{"compound": "ScTi2Ru3", "space_group": "P4/mmm", "system": "(101) surface, 11.7 Å film", "method": "HSE06", "calculated E_g [eV]": 0.00}
{"compound": "Zr2Ge", "system": "(101) film, about 10 Å thick, with Al for the outermost Ge", "method": "HSE06", "calculated E_g [eV]": 0.00}
{"compound": "ordered In0.6Al0.4P0.2Sb0.8 (010) surface", "space_group": "Cm, monoclinic", "system": "thickness t = 8.8 Å", "method": "r2SCAN", "calculated E_g [eV]": 1.14}
{"compound": "LaScAl2 (110) surface", "space_group": "P4/mmm, tetragonal", "system": "thickness t = 12.5 Å", "method": "HSE06", "calculated E_g [eV]": 0.00}